DFT results

Within r²SCAN+rVV10, Co2TeSeBr2 (#25) is found to have a principal EFG component Vzz at the Te site of -16.6 ×10²¹ V/m², a Te quadrupolar asymmetry parameter ηQ of 0.83, a principal EFG component Vzz at the Se site of -12.7 ×10²¹ V/m² and a Se quadrupolar asymmetry parameter ηQ of 0.83. Cr6MnFe (#123) was studied in r2SCAN meta-GGA, where its average interband ε₂ between 800 and 2500 nm equals 24. Within r2SCAN meta-GGA, Ba12Pt2Au5 (#12) is found to have a density of states at the Fermi level of 0.76 per eV per atom. Within r2SCAN meta-GGA, La2HfVN5 (#36) is found to have a binding energy per atom relative to free atoms (SOC included) of 6.30 eV atom⁻¹. C3H9N9O2 (#4) was studied in r²SCAN+rVV10, where its formation enthalpy equals -0.14 eV atom⁻¹. Within r2SCAN meta-GGA, the 119Sn Mössbauer spectrum of PdSn (#194) is found to have a Sn isomer shift δ (vs. CaSnO3 or SnO2) of 1.96 mm/s, a Mössbauer quadrupole splitting of tin of -0.58 mm/s, a principal EFG component Vzz at the Sn site of 6.97 ×10²¹ V/m² and a Sn quadrupolar asymmetry parameter ηQ of 0.00. SrPdNpSe3 (P21/m) was studied in r²SCAN+rVV10, where its Np spin moment magnitude (with SOC) equals 3.25 Bohr magnetons and its net spin magnetisation including spin-orbit coupling equals 3.31 μB per formula unit. CaB2S4 (#66) was studied in r²SCAN shifted to the HSE06 gap, where its real part of the refractive index for E ∥ a at 589 nm equals 2.42, its b-axis refractive index at 589 nm equals 2.24 and its nc(589 nm) equals 2.24. Y5Se5S2 (#12) was studied in r²SCAN+rVV10, where its volume equals 24.7 Å3/atom. Within r²SCAN+U, Sr2FeGaO5 (#36) is found to have an E above hull of 74 meV/atom and a mass per unit volume of 5.34 g/cm³. Y6P5S (#12) was studied in r2SCAN meta-GGA, where its volume equals 22.6 Å3/atom. Within r2SCAN meta-GGA, Ba2Ag6Ga3 (#189) is found to have a wavelength at the reflectance minimum of 410 nm and a reflectivity at the dip wavelength of 54 %. CuFeIrO6 (#15) was studied in r²SCAN+U, where its E above hull equals 131 meV/atom, its mass per unit volume equals 7.17 g/cm³ and its heat of formation with spin-orbit effects included equals -0.893 eV atom⁻¹. Within r2SCAN meta-GGA, Ir2PdSn4 (#166) is found to have a CIE L* of 75, a CIE a* of 3, a b* value of -1 and a CIELAB chroma of 3. Ba4LaCrTi4O15 (#65) was studied in r²SCAN+U shifted to the HSE06 gap, where its threshold energy for direct absorption of 1 per micrometer equals 3.06 eV, its calculated energy difference ΔE (absorption onset minus band gap) equals 0.12 eV, its threshold energy for direct absorption of 10 per micrometer equals 4.02 eV, its direct contribution to the absorption coefficient at 589 nm equals 0.00 per μm and its limiting efficiency of a 0.5-micrometre-thick solar cell based on the direct absorption spectrum equals 3.5 %. distrontium germanide (Sr2Ge) (#225) was studied in r2SCAN meta-GGA, where its elastic stiffness constant C11 equals 69.0 GPa, its elastic stiffness constant C12 equals 10.6 GPa and its elastic stiffness constant C44 equals 14.7 GPa.